Computed values

With r²SCAN+U+rVV10, we obtain for Hg₃TiS₂F₆ [P-3m1, No. 164] an electrons' least distance to the next band, among the states near their edge of 1.57 eV, an electron mass in the lightest direction of 0.62 mₑ, an electron mass in the heaviest direction of 0.88 mₑ, a distance from the electrons' edge to the other spin's of 0.00 eV, an electrons' distance to the next band at their edge of 1.69 eV and a holes' least distance to the next band, among the states near their edge of 0.01 eV.